Computed values

- PbGeSTe (R3m): DFT (PBEsol) V/N 26.0 Å^3/atom